* GaN, N–B complex ($\mathrm{N_{i}}$–$\mathrm{B_{Ga}}$), charge +1, Cs symmetry: r2SCAN length of the defect's N-N bond 1.271 Å, average distance between the defect B atom and 4 neighboring N atoms 1.620 Å, total spin magnetic moment 2 μB
* cubic Y2O3 (space group Ia-3), F on O's site next to a vacancy of O, charge 0, spin 1/2, about C1 symmetry, nucleus: Y with 5 O at 2.27 to 2.32 Å, 4.05 Å from the atom with the most spin: r2SCAN on HSE06 geometries (remark: hardly checked against measurements for such a metal; the orbital term is left out, and may be large; the isotropic part lacks core polarization) A$_{iso}$(⁸⁹Y) -46.0 MHz, Y-89 axial HFCC b (A∥ = a$_{iso}$ + 2b) -2.73 MHz